| Crystal | Symmetry | Case | Method | Remark | Result |
|---|---|---|---|---|---|
| NiAl | Pm-3m | stretched along [111] with all other stress components relaxed to a constant 8 GPa hydrostatic pressure, stress and strain in excess of their hydrostatic values | DFT-r2SCAN | past the first instability in r2SCAN | volume strain εV in tension at ε = 30% 14.6 %; volume strain εV in tension at ε = 32.5% 15.6 % |
| SiC | P63mc | 4H, triaxial tension, σ1 = σ2 = σ3 | DFT-r2SCAN | - | dilatation (V − V0)/V0 at mean linear strain εm = 12% 40.5 %; dilatation (V − V0)/V0 at mean linear strain εm = 14% 48.2 %; dilatation (V − V0)/V0 at mean linear strain εm = 16% 56.1 %; dilatation (V − V0)/V0 at mean linear strain εm = 18% 64.3 % |
| GaAs | F-43m | uniaxial strain εzz, z ⊥ (111), εxx = εyy = εxy = 0 | DFT-r2SCAN | - | volume strain εV in tension at ε = 1.2% 1.2 %; volume strain εV in tension at ε = 3% 3.0 %; volume strain εV in tension at ε = 6% 6.0 %; volume strain εV in tension at ε = 9% 9.0 %; volume strain εV in tension at ε = 12% 12.0 % |
| InP | F-43m | ordered alloy with C substituting for 1 of 8 P atoms, In8P7C (F-43m), uncharged cell, stretched in the [111] direction with all other strains free to relax | DFT-r2SCAN | - | volume strain εV in tension at ε = 15% 9.4 %; volume strain εV in tension at ε = 16.2% 10.6 %; volume strain εV in tension at ε = 17.5% 12.0 % |
| Al | Fm-3m | (100) equi-biaxial tensile straining with free Poisson relaxation perpendicular to the plane | DFT-r2SCAN | - | change in volume when biaxially strained by 0.8% 0.9 %; change in volume when biaxially strained by 2% 2.1 %; change in volume when biaxially strained by 4% 4.2 %; change in volume when biaxially strained by 6% 6.2 %; change in volume when biaxially strained by 8% 8.0 %; change in volume when biaxially strained by 9% 8.4 % |
| AlN | P63mc | wurtzite phase, under uniaxial tensile stress in the [2-1-13] direction | DFT-r2SCAN | - | volume strain εV in tension at ε = 1% 0.5 %; volume strain εV in tension at ε = 2.5% 1.3 %; volume strain εV in tension at ε = 5% 2.7 %; volume strain εV in tension at ε = 7.5% 3.9 %; volume strain εV in tension at ε = 10% 5.1 %; volume strain εV in tension at ε = 12.5% 6.3 % |
| Si | Fd-3m | ordered alloy with Bi substituting for 1 of 16 Si atoms, Si15Bi (F-43m), uncharged cell, stretched in the [111] direction with all other strains free to relax | DFT-r2SCAN | - | volume strain εV in tension at ε = 1% 0.5 %; volume strain εV in tension at ε = 2.5% 1.3 %; volume strain εV in tension at ε = 5% 2.8 %; volume strain εV in tension at ε = 7.5% 4.6 %; volume strain εV in tension at ε = 10% 6.4 %; volume strain εV in tension at ε = 12.5% 8.4 % |
| CoSi2 | Fm-3m | CaF2-type, under pure shear stress on (001) along [100] | DFT-r2SCAN | past the first instability in r2SCAN | volume strain εV under 28% applied shear strain -0.6 %; volume strain εV under 29.1% applied shear strain -0.6 %; volume strain εV under 30.3% applied shear strain -0.7 %; volume strain εV under 31.5% applied shear strain -0.7 % |
| Ru | P63/mmc | under uniaxial tension along [2-1-10], all other stress components relaxed | DFT-r2SCAN | - | volume strain εV in tension at ε = 13.8% 5.8 %; volume strain εV in tension at ε = 15% 5.9 % |
| LiTaO3 | R3c | LiNbO3-type structure, in shear on (0001) along [1-100], other stresses relaxed | DFT-r2SCAN | - | volume strain εV under 1.4% applied shear strain 0.0 %; volume strain εV under 3.5% applied shear strain 0.1 %; volume strain εV under 7% applied shear strain 0.5 %; volume strain εV under 10.5% applied shear strain 1.4 %; volume strain εV under 12.2% applied shear strain 2.0 %; volume strain εV under 14% applied shear strain 2.8 % |
| Ir | Fm-3m | in shear on (111) along [-1-12], other stresses relaxed | DFT-r2SCAN | past the first instability in r2SCAN | volume strain εV under 17.5% applied shear strain 2.0 %; volume strain εV under 19.1% applied shear strain 2.4 %; volume strain εV under 21% applied shear strain 2.9 %; volume strain εV under 24.5% applied shear strain 3.8 % |
| TaN | P-6m2 | structure type WC, [2-1-10] tensile test with a constant 2 GPa equal triaxial tensile prestress, otherwise relaxed, stress and strain zeroed after prestressing | DFT-r2SCAN | - | volume strain εV in tension at ε = 1% 0.6 %; volume strain εV in tension at ε = 2.5% 1.5 %; volume strain εV in tension at ε = 5% 3.1 %; volume strain εV in tension at ε = 7.5% 4.6 %; volume strain εV in tension at ε = 10% 6.1 %; volume strain εV in tension at ε = 12.5% 7.6 % |
| MoSi2 | I4/mmm | C11b structure, in uniaxial strain normal to (001), lateral lattice held | DFT-r2SCAN | - | volume strain εV in tension at ε = 1.2% 1.2 %; volume strain εV in tension at ε = 3% 3.0 %; volume strain εV in tension at ε = 6% 6.0 %; volume strain εV in tension at ε = 9% 9.0 % |
| WSi2 | I4/mmm | C11b-type, [001] compression, transverse and shear stresses relaxed | DFT-r2SCAN | - | change in volume when compressed to 0.8% strain -0.5 %; change in volume when compressed to 2% strain -1.3 %; change in volume when compressed to 4% strain -2.6 %; change in volume when compressed to 6% strain -3.9 %; change in volume when compressed to 8% strain -5.2 %; change in volume when compressed to 10% strain -6.4 % |
| GaN | P63mc | wurtzite structure, in hydrostatic tension | DFT-r2SCAN | - | dilatation (V − V0)/V0 at mean linear strain εm = 0.8% 2.4 %; dilatation (V − V0)/V0 at mean linear strain εm = 2% 6.1 %; dilatation (V − V0)/V0 at mean linear strain εm = 4% 12.5 %; dilatation (V − V0)/V0 at mean linear strain εm = 6% 19.1 %; dilatation (V − V0)/V0 at mean linear strain εm = 8% 26.0 %; dilatation (V − V0)/V0 at mean linear strain εm = 10% 33.1 % |
| GeTe | R3m | polar rhombohedral structure, in tension along [0001], other stresses relaxed | DFT-r2SCAN | - | volume strain εV in tension at ε = 8.8% 6.0 %; volume strain εV in tension at ε = 10% 6.8 %; volume strain εV in tension at ε = 11% 7.4 %; volume strain εV in tension at ε = 12.5% 8.4 %; volume strain εV in tension at ε = 15% 10.0 % |